First-principles data

Formula & Space group & System & Functional & Result & experimental value \\
\hline
WVSe$_{2}$Te$_{2}$ & P3m1 & - & PBE+D3(BJ) & D$_{calc}$ 8.255 g/cc; average nearest-neighbor distance ⟨d$_{NN}$⟩ 2.590 Å; lattice parameter along the a axis 3.388 Å; c 26.22 Å; V-site bond length averaged over the 6 nearest neighbours 2.619 Å & - \\
NiHgF3 & Pm-3m & spins alternating (110) planes & DFT-PBEsol & D$_{calc}$ 8.290 g/cc; average nearest-neighbor distance ⟨d$_{NN}$⟩ 2.156 Å & - \\
ZnPb$_{2}$O$_{3}$ & P4mm & - & rev-vdW-DF2 & D$_{calc}$ 8.139 g/cc; average nearest-neighbor distance ⟨d$_{NN}$⟩ 2.187 Å; lattice parameter along the a axis 4.007 Å; Pb-site bond length averaged over the 4 nearest neighbours 2.347 Å & - \\
ordered GaP$_{0.5}$Sb$_{0.5}$ & P-4m2 & - & DFT-PBE & D$_{calc}$ 4.822 g/cc; average nearest-neighbor distance ⟨d$_{NN}$⟩ 2.496 Å & - \\
epsilon-FeSi-type nickel monosilicide & - & -1.5% uniaxial strain along [110] & DFT-PBE & D$_{calc}$ 6.275 g/cc; average nearest-neighbor distance ⟨d$_{NN}$⟩ 2.364 Å; smallest first-neighbour distance of silicon 2.355 Å; distance from Si to its farthest first-shell neighbor 2.460 Å; average strain perpendicular to the loading direction 0.507 % & unstrained NiSi (B31 (MnP type), Pnma): density = 5.86 g/cm³ \\
NiCu$_{3}$ & Pm-3m & - & DFT-PBEsol & D$_{calc}$ 9.364 g/cc; average nearest-neighbor distance ⟨d$_{NN}$⟩ 2.500 Å; lattice parameter along the a axis 3.536 Å; Cu-site bond length averaged over the 12 nearest neighbours 2.500 Å & - \\
fluorite-type zirconium dihydride & - & - & DFT-PBEsol & D$_{calc}$ 5.729 g/cc; average nearest-neighbor distance ⟨d$_{NN}$⟩ 2.063 Å; lattice parameter along the a axis 4.764 Å; Zr-site bond length averaged over the 8 nearest neighbours 2.063 Å & ZrH2 (phase not stated): density = 5.6 g/cm³ (tetragonal) \\
B1 barium telluride & - & +2.4% uniaxial strain along [001] & DFT-PBEsol & D$_{calc}$ 5.146 g/cc; average nearest-neighbor distance ⟨d$_{NN}$⟩ 3.466 Å; smallest first-neighbour distance of tellurium 3.466 Å; distance from Te to its farthest first-shell neighbor 3.558 Å; average strain perpendicular to the loading direction -0.243 % & unstrained BaTe (Fm-3m): density = 5.13 g/cm³ (298 K) \\